DFT results

[r²SCAN+D4] tetragonal AgI: minimum VB1–VB2 splitting over states near the VBM = 0.00 eV, smallest principal effective mass of holes = 0.72 m0, hole effective mass in the heaviest direction = 0.93 m0, separation ΔE between the top valence band and the next lower band at the hole band edge = 0.00 eV, hole effective mass averaged in the layer plane = 0.72 m0
[linear response in PBEsol] hexagonal Laves phase Ir3Mg2Si: λ = 1.26
[r2SCAN] GaPtNa (Pnma): solar absorptivity of a planar surface = 35 %, plasmonic quality factor −ε1/ε2 at 633 nm = 0.64, optical reflectance for 633 nm light = 66 %, daylight transmission through a film of thickness 10 nm = 31 %
[HSE06] IrGdH6 (F-43m): volume = 10 Å³/atom